Q: What does r²SCAN+rVV10 give for the added Al atom (originally bonded to 5 F) carrying 1 OH (the surface has 1 F fewer) on defective α-AlF3(01-12) surface with one AlF3 added as an ad-unit (periodic surface cell, 1.92 nm² in area)?
A: The Bader partial charge on the aluminum atom is 2.63 e, the sum of the Bader charges of the ligands is -0.83 e, the outward displacement of the Al atom is -0.02 angstrom, the d_min(Al–surface) is 1.85 angstrom and the number of bonds still linking the Al atom to the surface is 3.